According to r2SCAN, ScZr3Sn2C2 (P3m1) has a critical temperature for superconductivity with Coulomb parameter μ* = 0.10 of 0.32 K and a critical temperature for superconductivity with Coulomb parameter μ* = 0.16 of 0.00 K. At the r2SCAN level, Ru$_{3}$NiY$_{2}$ (No. 166) shows a critical temperature for superconductivity with Coulomb parameter μ* = 0.10 of 1.9 K and a critical temperature for superconductivity with Coulomb parameter μ* = 0.16 of 0.55 K. According to r2SCAN, Rh$_{5}$TiMg$_{2}$B$_{2}$ (No. 127) has a critical temperature for superconductivity with Coulomb parameter μ* = 0.10 of 0.00 K and a critical temperature for superconductivity with Coulomb parameter μ* = 0.16 of 0.00 K. According to PBEsol + SOC, Pb$_{3}$Ca (No. 221) has a critical temperature for superconductivity with Coulomb parameter μ* = 0.10 of 0.38 K and a critical temperature for superconductivity with Coulomb parameter μ* = 0.16 of 0.00 K. According to r2SCAN, Cu$_{4}$Hf$_{3}$Ge$_{2}$ (No. 189) has a critical temperature for superconductivity with Coulomb parameter μ* = 0.10 of 0.20 K and a critical temperature for superconductivity with Coulomb parameter μ* = 0.16 of 0.00 K. According to PBEsol + SOC, TiTaN (P3m1) has a critical temperature for superconductivity with Coulomb parameter μ* = 0.10 of 0.00 K and a critical temperature for superconductivity with Coulomb parameter μ* = 0.16 of 0.00 K. At the r2SCAN level, Zr2IrSi2 (P4/mbm) shows a critical temperature for superconductivity with Coulomb parameter μ* = 0.10 of 0.37 K and a critical temperature for superconductivity with Coulomb parameter μ* = 0.16 of 0.00 K. At the r2SCAN level, GaNi$_{4}$Sc$_{5}$ (No. 123) shows a critical temperature for superconductivity with Coulomb parameter μ* = 0.10 of 0.23 K and a critical temperature for superconductivity with Coulomb parameter μ* = 0.16 of 0.00 K.